Computed values

BiSbSeTe2, 2D sheet | PBE+D3(BJ) (remark: doubtful) | E_vac − E_CBM 4.3 eV
As2Se3, 2D sheet | GGA-PBE | E_vac − E_CBM 3.8 eV
ordered MoS1.5Se0.5, 2D sheet, -1.5% uniaxial strain along the shortest lattice vector | HSE06@PBE (remark: doubtful) | E_vac − E_CBM 3.5 eV
GeS4Sb2, 2D sheet | r2SCAN meta-GGA (remark: doubtful) | E_vac − E_CBM 5.8 eV